Simulation summary

compound; symmetry; system; experiment; method; remark; result
Si-III; -; +2% biaxial strain in the (001) plane, other dimensions held; unstrained Si (diamond, Fd-3m): highest zone-centre phonon 520.2 cm⁻¹ (single crystal, 298 K, Raman scattering); SCC-DFTB (tight binding); without LO-TO splitting; top zone-centre optical mode 451 cm⁻¹
Fe1 O12 Ta1 V4; Cmmm; -; -; DFT (r2SCAN); not the ground state; "N(E) within ~0.4 eV of EF 0.404 states/eV per atom; electron spin polarization in an energy window around EF 62.45 %; maximum local spin moment 3.711 μ_B"
NbSeTe; P-3m1; -; -; DFT (PBE); -; theoretical band gap 0.0 eV
Se1 Te1 Zr1; -; free-standing 2D crystal, +1.5% biaxial strain in its plane; -; DFT (PBEsol); -; "mean nearest-neighbor separation 2.746 Å; separation of the outermost nuclei along the surface normal 3.318 Å; minimum first-shell distance around Te 2.909 Å; maximum first-shell bond length around tellurium 2.909 Å"